crystal  system  functional  remark  result
α-cristobalite SiO2(101) with 4.9 Si-H per nm²  reaction Si-H* + Mo(PhEt)2 → Si-Mo(PhEt)(PhEt·H)* (Mo(PhEt)2 = bis(ethylbenzene)molybdenum), 1.63 nm² cell, gas at 10 Pa  transition-state theory on optB88-vdW//r2SCAN+rVV10  r2SCAN+rVV10 missed its lab check on sticking probabilities; a lower path may exist; the saddle may be that of another motion; with estimated vibrations  activation energy of the reaction from the adsorbed state, from the local Arrhenius slope at 250 °C 1.68 eV; log10[k(250 °C)/s⁻¹] for the adsorbed precursor state reacting -2.3; log₁₀ of the forward reaction rate per surface site (s⁻¹) at 250 °C, back reaction ignored -9.4
bare Ru(0001) surface  reaction HfCp(NMe2)3 → Hf(C5H5)(NMe2)2* + NMe2* (HfCp(NMe2)3 = (cyclopentadienyl)tris(dimethylamido)hafnium) at a full inhibitor layer of (dimethylamino)trimethylsilane (bound by SiMe3(NMe2) → SiC5H14N* + ½ H2; 1.9 per nm²), 1.57 nm² surface unit cell, gas-phase pressure of 10 Pa  transition-state theory on rev-vdW-DF2//r2SCAN+rVV10  not checked against measurements; from a constrained structure, not a true saddle; the inhibitors move aside, over an unknown barrier; with estimated vibrations  log10[k(250 °C)/s⁻¹] for the adsorbed precursor state reacting -12.8
bare W(110)  reaction Hf(NMe2)4 → Hf(NMe2)3* + NMe2* (Hf(NMe2)4 = tetrakis(dimethylamido)hafnium) at a full inhibitor layer of imidazole (bound by imidazole → C3H3N2* + ½ H2; 6.1 per nm²), less one molecule per cell,, 1.48 nm² cell, gas at 10 Pa  transition-state theory on r2SCAN+rVV10  not checked against measurements; the inhibitors move aside, over an unknown barrier; with estimated vibrations  log10 of the prefactor of the reaction from the adsorbed state in s⁻¹ at 250 °C 8.2; log10[k(250 °C)/s⁻¹] for the adsorbed precursor state reacting -14.1
O-terminated TiN(111) with 1 ML O on the sites of the next N layer and H on 1/3 of the O atoms  reaction O-H* + Hf(MeCp)2Me2 → O-Hf(MeCp)2Me* + CH4 (Hf(MeCp)2Me2 = dimethylbis(methylcyclopentadienyl)hafnium), 1.62 nm² periodic slab model  RPBE//r2SCAN+rVV10  r2SCAN+rVV10 missed its lab check on barriers; a higher saddle may lie on the way  activation barrier from the adsorbed state 0.87 eV; TS energy relative to separated reactants 1.09 eV
bare Cu(111) surface  reaction Mo(PhEt)2 → MoC8H10* + C8H10* (Mo(PhEt)2 = bis(ethylbenzene)molybdenum), 1.48 nm² surface unit cell, gas-phase pressure of 10 Pa  transition-state theory on r2SCAN+rVV10  this method missed its lab check on sticking probabilities; crowded by its periodic images; the adsorbed molecule is an ion; the path was followed in a higher electronic state; the saddle may be that of another motion; with estimated vibrations  activation energy of the reaction from the adsorbed state, from the local Arrhenius slope at 250 °C 1.39 eV; log10 of the prefactor of the reaction from the adsorbed state in s⁻¹ at 250 °C 12.8; log10[k(250 °C)/s⁻¹] for the adsorbed precursor state reacting -0.6
aminated m-HfO₂(001) slab carrying bridge-bonded NH₂ (3.8 nm⁻²) and bridge-bonded OH (3.8 nm⁻²)  MoF6 adsorbed, 1.06 nm² periodic slab model  r2SCAN+rVV10  includes a surface proton's move; the slab has a lower form  shortest molybdenum–oxygen distance, from the molecule to the surface 1.85 angstrom; shortest fluorine–hafnium distance, from the molecule to the surface 2.15 angstrom; shortest fluorine–hydrogen distance, from the molecule to the surface 1.75 angstrom; maximum Mo-F bond elongation upon adsorption 16 %; total Bader charge of the adsorbed molecule -0.57 e
a-Al₂O₃ (7.2 OH/nm²)  reaction O-H* + MoO2(acac)2 → O-MoO2(acac)* + Hacac (MoO2(acac)2 = bis(acetylacetonato)dioxomolybdenum) at a full inhibitor layer of (dimethylamino)trimethylsilane (bound by SiMe3(NMe2) + H* → SiC3H9* + C2H7N; 2.7 per nm²), less one molecule per cell,, 1.11 nm² periodic slab model  rev-vdW-DF2//r2SCAN+rVV10  not checked against measurements; crowded by its periodic images; one patch of a glass that a learned potential made; the slab has a lower form  activation barrier from the adsorbed state 0.92 eV
bare Pt(111) surface  MoO2Cl2 adsorbed on a full inhibitor layer of butanal (bound by butanal → C4H7O* + ½ H2; 5.4 per nm²), less one molecule per cell,, 1.67 nm² periodic slab model  transition-state theory on r2SCAN+rVV10  not checked against measurements; it binds more strongly between the inhibitors; rates may be too high at low temperature; the reference layer relaxed to a lower form; with estimated vibrations  Arrhenius activation energy Ea,des for desorption of the intact molecule, T = 400 °C 0.62 eV; log10 of the prefactor of molecular desorption in s⁻¹ at 400 °C 17.4; log10[k_des,mol (s⁻¹)] at 250 °C 11.3; log10[k_des,mol (s⁻¹)] at 400 °C 12.7